DFT results

We ran DFT-r2SCAN on Cd2HgSTe2 in P3m1 and found that its average volume per atom is 32.0 A^3/atom.
We ran DFT (LDA) on Al$_{4}$AuMn in I422 and found that its net magnetization is 0.32 Bohr magnetons per atom.
When PbSnBa$_{2}$O$_{6}$ in P4/mmm ((100) plane strained biaxially by -1%) is calculated with DFT-PBE (remark: doubtful), the density of electronic states g(E) within roughly 0.2 eV on either side of the Fermi level is 0.036 states/eV per atom.
When ZrHfPb$_{2}$O$_{6}$ in P4/mmm (under 5 GPa) is calculated with DFT-PBEsol, the computed direct band gap is 2.324 eV.
We ran LAK on corundum-type indium oxide in R$\bar{3}$c and found that its computed direct band gap is 1.936 eV. Experiment gives In2O3 (cubic, Ia-3) a band gap of 2.8 eV.
When hcp hafnium (uniaxial strain ε = -1% along [11$\bar{2}$0]) is calculated with PET-OMAD-S (machine-learned potential), the ΔE vs. the undeformed cell is 0.839 meV/atom and the σ (uniaxial, tension positive) is -1.235 GPa.
When Ru$_{4}$Ge$_{3}$Sn in R3 (biaxially strained by +2.4% in the (0001) plane, cell otherwise fixed) is calculated with DFT-PBEsol, the mean nearest-neighbour distance is 2.509 Å, the shortest Ge–X distance (X in the first shell) is 2.492 Å and the longest Ge bond length in the first coordination shell is 3.125 Å.
We ran GW (G0W0@PBE) on alpha-LiAlO2 in R-3m and found that its computed band gap E$_{g}$ is 8.94 eV.
We ran DFT-PBE on NbZr2O6 in P-3m1 and found that its ΔE$_{f}$ is -3.02 eV atom⁻¹.
When TiSi$_{2}$C$_{3}$ in P3m1 is calculated with DFT (LDA), the computed band gap E$_{g}$ is 1.11 eV.
We ran DFT-PBE on Al$_{2}$WB$_{2}$ in Imm2 and found that its computed band gap E$_{g}$ is 0.00 eV.
We ran DFT-PBE on BiSbO4 in I41/a (at 5 GPa) and found that its volumetric change is -4.035 %.
We ran DFT (LDA) on Mo$_{2}$Si$_{3}$C$_{5}$ in P3m1 and found that its density of electronic states g(E) within roughly 0.2 eV on either side of the Fermi level is 0.339 states/eV per atom.
We ran DFT-PBE on Li$_{2}$GeWO$_{6}$ in R$\bar{3}$ ((10$\bar{1}$0) plane strained biaxially by +3.6%) and found that its average volume per atom is 10.3 A^3/atom.
When Sc4InN5 in R-3m is calculated with MACE-MPA-0 (machine-learned potential), the bulk modulus B is 183 GPa.
When Gd3MoC7 in Cmcm is calculated with PBE+U, the average volume per atom is 12.6 A^3/atom.
When TiYKO$_{4}$ in P4/nmm is calculated with MACE-MPA-0 (machine-learned potential), the average volume per atom is 13.9 A^3/atom.
When CdSiN$_{2}$ in P$\bar{6}$m2 is calculated with r²SCAN+D3(BJ), the density of electronic states g(E) within roughly 0.2 eV on either side of the Fermi level is 0.463 states/eV per atom and the mean Fermi velocity ⟨v$_{F}$⟩ is 3.952 10⁵ m/s.
When AlInP$_{2}$ in R3m (uniaxial strain ε = -2.4% along [11$\bar{2}$0]) is calculated with DFT-r2SCAN, the electron effective mass is 0.36 m_0.
We ran PBE+U on Mn$_{3}$Ba$_{2}$LiO$_{6}$ in Fmmm and found that its largest on-site spin moment is 3.380 μB.
We ran DFT-PBEsol on a sheet of Sn2WCrS8 (+1.5% biaxial strain in its plane) (remark: doubtful) and found that its work function is 3.89 eV.
When Sn$_{2}$CdGeO$_{4}$ in Cm (under 1.5 GPa) is calculated with optB88-vdW, the average volume per atom is 16.3 A^3/atom.
We ran revPBE on TiCo in Pm$\bar{3}$m and found that its density of electronic states g(E) within roughly 0.2 eV on either side of the Fermi level is 0.910 states/eV per atom, its mean Fermi velocity ⟨v$_{F}$⟩ is 3.524 10⁵ m/s, its spin polarization near the Fermi level is 37.73 % and its largest on-site spin moment is 0.889 μB.
We ran AM05 on TaMnP in P4/nmm (on the lattice of VMnP) and found that its net magnetization is 0.26 Bohr magnetons per atom.